Calculated properties

r2SCAN run on As2HfO7 (#2) finished: mean atomic volume = 15.9 Å³ per atom
r2SCAN run on Al2O6Te (#60) finished: magnetic moment = 0.00 μB/atom
r2SCAN run on Ni2Pt7Rh7Ta4 (#123) finished: volumetric mass density = 16.76 g/cc, E_hull (compound itself excluded from the hull) = 45 meV per atom, cohesive energy (E_coh) = 6.51 eV atom⁻¹, D(EF) = 0.77 per eV per atom
r2SCAN+rVV10 run on CuS2Sc (#164) finished: E_f = -1.41 eV atom⁻¹
r2SCAN+rVV10 run on InSbO2F4 (P2/c) finished: bulk modulus = 62 GPa
HSE06 run on PbCl2-type CaF2 finished: calculated bandgap energy = 10.02 eV [measured: CaF2 (fluorite, Fm-3m): band gap = 12.0 eV]
r2SCAN run on As2NbNi4(210) (#136), NM calculation finished: E_vac − EF = 4.25 eV
r2SCAN run on ordered In0.5Ga0.5F2(31-1) (#9) finished: specific surface energy = 0.36 J/m^2
r2SCAN run on B4BiO12Sc2Y (#148) finished: mean atomic volume = 11.2 Å³ per atom
r2SCAN run on Na2Mg5B4N8 (C222) finished: magnetic moment = 0.00 μB/atom
r2SCAN run on MgRu (P4/nmm), (001) surface finished: E_vac − EF = 3.30 eV
r2SCAN run on AuO4V(001) (#85) finished: specific surface energy = 0.03 J/m^2
r2SCAN+rVV10 run on Bi2GeTe5 (#2), point defect V_Ge[0] finished: vacancy-induced change in total magnetic moment = 0.00 μB
r2SCAN run on Al4InRh6Sn (#38) finished: magnetic moment = 0.00 μB/atom
r2SCAN run on Ba2FO3Y (#129) finished: bulk modulus = 83 GPa
r2SCAN+rVV10 run on Zn2In2Al7P9 (Imm2) finished: mean atomic volume = 21.4 Å³ per atom